compound, symmetry, functional, result, measured
CaCu2S2, P-3m1, HSE, calculated min. direct gap 2.38 eV; D_calc 4.39 g/cc; decomposition energy ΔEd (compound minus competing phases) -7 meV atom⁻¹, -
potassium dioxide, #15, r²SCAN, calculated min. direct gap 1.06 eV, -
Ac₃O₄(N₃), #166, r2SCANh, calculated min. direct gap 4.35 eV; D_calc 6.86 g/cc, -
pyrite-type platinum(IV) oxide, -, r2SCAN+rVV10, calculated min. direct gap 0.53 eV, -
KCuZnS₂, #119, HSE, calculated min. direct gap 2.59 eV, -
LaSe2, P21/c, r2SCAN+rVV10, calculated min. direct gap 0.92 eV, -
MgSbSe2Br, C2/m, HSE, calculated min. direct gap 2.37 eV, -
SrBe2P2, P-3m1, HSE, calculated min. direct gap 1.77 eV, -
rubidium hexafluoroantimonate, #186, GGA-PBE, calculated min. direct gap 5.37 eV, -
CaAl2ThO6, Pmma, HSE, calculated min. direct gap 6.12 eV; D_calc 6.71 g/cc; decomposition energy ΔEd (compound minus competing phases) 42 meV atom⁻¹, -
boron monoarsenide, #160, r²SCAN, calculated min. direct gap 2.56 eV, "BAs (F-43m): smallest direct gap 4.12 eV (298 K, ellipsometry)"
Na₄FeOF₄, #139, HSE, calculated min. direct gap 3.08 eV, -
CdIn₂Cl₄, #139, HSE, calculated min. direct gap 3.27 eV, -
Sr₃CeS₇, #44, HSE, calculated min. direct gap 2.04 eV, -
Ba3InO4Cl, P-43m, r2SCANh, calculated min. direct gap 3.88 eV; D_calc 5.14 g/cc; decomposition energy ΔEd (compound minus competing phases) 218 meV atom⁻¹, -
CsRbZrF6, R3, HSE, calculated min. direct gap 9.09 eV, -
RbBiMgPdO₆, #182, HSE, calculated min. direct gap 3.86 eV, -
Rb₂ZnSiTe₄, #5, HSE, calculated min. direct gap 2.49 eV, -
ScSbSe₂S, #62, r2SCAN+rVV10, calculated min. direct gap 1.31 eV, -
lead dichloride, #225, HSE, calculated min. direct gap 5.04 eV; D_calc 5.34 g/cc; decomposition energy ΔEd (compound minus competing phases) 5 meV atom⁻¹, "PbCl2 (orthorhombic, Pnma): band gap 4.86 eV (5 K, from n=1 and n=2 excitons, assumed hydrogenic, exciton series), density 5.9 g/cm³ (298 K)"
LSAO, #107, HSE, calculated min. direct gap 4.77 eV, -
Na2CaO2, Cc, HSE, calculated min. direct gap 4.05 eV, -
B₂CS, #122, HSE, calculated min. direct gap 2.22 eV, -
MnTiF₅, #2, HSE, calculated min. direct gap 3.41 eV, -